{"formula": "Mo2SeTe3", "sg": "P-6m2", "case": "Vac_Mo× center (site 1 of 3), 36-atom simulation cell", "xc": "rev-vdW-DF2", "mean outward NN displacement Δr around the defect [Å]": -0.091, "largest atomic shift in the host crystal [Å]": 0.107}
{"formula": "GeSi2N4", "sg": "I-42d", "case": "Vac_Si× center, 28-atom simulation cell", "xc": "DFT (PBE)", "mean outward NN displacement Δr around the defect [Å]": 0.114, "largest atomic shift in the host crystal [Å]": 0.165}